Compound & Case & Theory & Remark & Result \\
\hline
slab model of the monoclinic Hf0.5Zr0.5O2 (110) surface (P21/c, free-standing, 8 cation layers) & Hf and Zr in alternate planes, with 1 NH3 taken up on each face per 38 Å² cell & r2SCAN+rVV10 & not checked against measurements; sensitive to the arrangement of H & average Bader charge per cation in cation layer 1 from the higher-E_vac surface 2.59 e; average Bader charge per cation in cation layer 2 from the higher-E_vac surface 2.65 e; average Bader charge per cation in cation layer 3 from the higher-E_vac surface 2.66 e; average Bader charge per cation in cation layer 4 from the higher-E_vac surface 2.66 e; average Bader charge per cation in cation layer 5 from the higher-E_vac surface 2.66 e; average Bader charge per cation in cation layer 6 from the higher-E_vac surface 2.66 e \\
freestanding (111)-oriented cubic Fm-3m HfO2 thin film with a thickness of 5 cation layers & with 2 H2O taken up on each face per 44 Å² cell & r2SCAN+rVV10 & not checked against measurements; the film left that phase as it relaxed, and what it became depends on the search; sensitive to the arrangement of H & average Bader charge per cation in cation layer 1 from the higher-E_vac surface 2.66 e; average Bader charge per cation in cation layer 2 from the higher-E_vac surface 2.66 e; average Bader charge per cation in cation layer 3 from the higher-E_vac surface 2.66 e; average Bader charge per cation in cation layer 4 from the higher-E_vac surface 2.66 e; average Bader charge per cation in cation layer 5 from the higher-E_vac surface 2.65 e \\